| Crystal | Symmetry | System | Theory | Remark | Result |
|---|---|---|---|---|---|
| Cd7STe6 | R3m | -0.5% biaxial strain in the (0001) plane | DFT-r2SCAN | - | volume 33.6 Å³/atom |
| Mg$_{2}$CoAl | P6$_{3}$/mmc | - | PBEsol+DMFT | - | calculated band gap 0.00 eV |
| Ti$_{3}$Ag$_{3}$Pd$_{2}$ | R$\bar{3}$m | - | DFT-r2SCAN | - | formation energy -0.06 eV/atom |
| HfPdSb | P$\bar{6}$2m | +1% isotropic strain within the (0001) plane | DFT-r2SCAN | - | volume 19.6 Å³/atom |
| SrAlGe | P$\bar{6}$m2 | - | DFT-PBEsol | without LO-TO splitting | highest zone-center phonon frequency 357 cm-1 |
| In$_{4}$AlP$_{4}$Sb | Imm2 | +1.5% isotropic strain within the (001) plane | PET-MAD-S 1.6 (machine-learned potential) | - | volume 26.5 Å³/atom |
| Al$_{5}$As$_{4}$Sb | I$\bar{4}$ | under uniaxial strain of +2.25% in the [001] direction | DFT-HSE06 | - | calculated band gap 1.90 eV |
| TiPt$_{2}$Al | P4/mmm | under biaxial strain of -3% in the (001) plane, other dimensions fixed | PET-MAD-S 1.6 (machine-learned potential) | - | lowest optical phonon at the zone centre (negative if imaginary) 83.70 cm⁻¹ |
| Ta2Ni3PdAu2 | I212121 | - | SevenNet-l3i5 (machine-learned potential) | - | formation energy -0.23 eV/atom |
| Ca$_{6}$AlFeO$_{2}$ | Fm$\bar{3}$m | - | MGGAC | doubtful | net magnetic moment 0.50 μB/atom |
| YScIn$_{2}$N$_{4}$ | I$\bar{4}$m2 | - | DFT-HSE06 | - | calculated band gap 2.20 eV |
| Fe$_{7}$Si | I4/mmm | - | DFT-PBEsol | - | volume 10.7 Å³/atom |
| RbKAgP | P21/m | - | DFT-PBEsol | - | formation energy -0.33 eV/atom |
| InAlS2Se | Cmc21 | +3% biaxial strain in the (010) plane | DD-r2SCANH | - | calculated smallest direct gap 2.812 eV |
| KNaZnCdBiSb | P3m1 | - | DFT (LDA) | - | volume 27.3 Å³/atom |
| PI5 | P4/nmm | - | r2SCAN+D3(BJ) | - | lattice constant a 8.328 Å; lattice constant c 6.915 Å; density 4.608 g/cm³; mean distance to the nearest neighbour 2.597 Å |